First-principles data

crystal; system; theory; remark; result
HCOOH* → HCO* + OH* on Mo(321) precovered with 10.8 F atoms/nm²; 1.11 nm² cell; optB88-vdW//rev-vdW-DF2; "the same calculation in rev-vdW-DF2 missed its lab check on clean surfaces' barriers; the layer rearranges into a higher form than its reference, and a lower one may exist"; activation barrier for the back reaction starting from separately adsorbed products 1.39 eV
the reaction SiH2I2* → SiH2I* + I* on Si-terminated NiSi2(111) precovered with 15.6 Ni per nm²; 1.15 nm² cell; r2SCAN+rVV10//rev-vdW-DF2; the same calculation in rev-vdW-DF2 missed its lab check on clean surfaces' barriers; "activation barrier for the back reaction starting from separately adsorbed products 0.83 eV; apparent activation barrier, referenced to the gas-phase reactant -3.06 eV"
the reaction Si2H6* → SiH3SiH2* + H* on Si-terminated tetragonal MoSi2(112) precovered with 5.6 I per nm²; 1.24 nm² cell; r2SCAN+rVV10//rev-vdW-DF2; "the same calculation in rev-vdW-DF2 missed its lab check on clean surfaces' barriers; the surface itself rearranges; the layer rearranges into a higher form than its reference, and a lower one may exist; the barrier may be far too high, as the path may not begin at the reactant's lowest pose; the search may have missed a lower arrangement of the layer"; activation barrier for the back reaction starting from separately adsorbed products 1.01 eV
splitting of surface-bound SiH₂I₂ into adsorbed SiH₂I and one iodine adatom on the silicon-terminated (112) face of tetragonal WSi₂ precovered with 12.9 oxygen atoms per square nanometer; 1.24 nm² cell; rev-vdW-DF2; "this method missed its lab check on clean surfaces' barriers; the surface itself rearranges; may include a further rebuilding of the surface; only an estimate, as no saddle converged"; "activation barrier for the back reaction starting from separately adsorbed products 1.72 eV; apparent activation barrier, referenced to the gas-phase reactant 0.85 eV"
dissociation of adsorbed SiH₃CH₃ into adsorbed CH₃ and SiH₃ on Si-terminated NbSi₂(10-12) with 5.2 preadsorbed I atoms per nm²; 1.53 nm² cell; r2SCAN+rVV10//rev-vdW-DF2; "the same calculation in rev-vdW-DF2 missed its lab check on clean surfaces' barriers; the layer rearranges into a higher form than its reference, and a lower one may exist; an adsorbed state may be short-lived; the surface itself rearranges; a lower path, on which other bonds change too, may exist"; activation barrier for the back reaction starting from separately adsorbed products 2.58 eV
CO* → C* + O* at the Ni/Si-terminated NiSi(111) surface covered beforehand by 8.6 CO per square nanometre; 1.16 nm² cell; rev-vdW-DF2; "this method missed its lab check on clean surfaces' barriers; the surface itself rearranges; the layer rearranges into a higher form than its reference, and a lower one may exist; the barrier may be far too high, as the path may not begin at the reactant's lowest pose"; activation barrier for the back reaction starting from separately adsorbed products 2.70 eV
bond scission in CH₃OH* to give CH₃* and OH* on Ir(111) with a pre-existing CO adlayer of density 3.9 nm⁻²; 1.03 nm² cell; RPBE//rev-vdW-DF2; -; "activation barrier for the back reaction starting from separately adsorbed products 1.86 eV; apparent activation barrier, referenced to the gas-phase reactant 2.39 eV; ΔETS relative to the clean surface (gas-phase reference for both) 0.16 eV"
elementary step HI_ad → H_ad + I_ad on the Rh(111) surface in the presence of 3.0 coadsorbed CH₂CHCH₂ per nm²; 1.01 nm² cell; optB88-vdW//rev-vdW-DF2; "the same calculation in rev-vdW-DF2 missed its lab check on clean surfaces' barriers; the saddle is mainly another motion than the bond's breaking"; activation barrier for the back reaction starting from separately adsorbed products 2.03 eV
the reaction Si2H6* → SiH3SiH2* + H* on Ru/Si-terminated CsCl-type RuSi(110) precovered with 14.4 Si per nm²; 0.97 nm² cell; RPBE//rev-vdW-DF2; the surface itself rearranges; activation barrier for the back reaction starting from separately adsorbed products 1.28 eV
CHC* → C2* + H* on Ru(0001) precovered with 11.8 F/nm²; 1.02 nm² cell; r2SCAN+rVV10//rev-vdW-DF2; "the same calculation in rev-vdW-DF2 missed its lab check on clean surfaces' barriers; the layer rearranges into a higher form than its reference, and a lower one may exist"; activation barrier for the back reaction starting from separately adsorbed products 0.50 eV